Calculated properties

We ran PBEsol on TaRhRuCu [F-43m] and found that its density of states N(E) averaged over approximately E_F ± 0.2 eV is 1.091 states/eV per atom, its mean Fermi velocity ⟨v_F⟩ is 2.693 10⁵ m/s, its Hill-averaged shear modulus G_H is 67.18 GPa, its Young's modulus (Voigt–Reuss–Hill average) is 185.2 GPa, its elastic constant C11 is 288.1 GPa and its elastic constant C12 is 236.8 GPa.
We ran LDA (VWN) on ZnPtHfSc [P4mm] (remark: doubtful) and found that its density of states N(E) averaged over approximately E_F ± 0.2 eV is 0.527 states/eV per atom and its mean Fermi velocity ⟨v_F⟩ is 3.744 10⁵ m/s.
We ran MS-B86bl on RuNb3CN2 [Imm2] and found that its density of states N(E) averaged over approximately E_F ± 0.2 eV is 0.531 states/eV per atom.
We ran LDA on Ga2PtRuTi2 [P-6m2] and found that its density of states N(E) averaged over approximately E_F ± 0.2 eV is 0.554 states/eV per atom.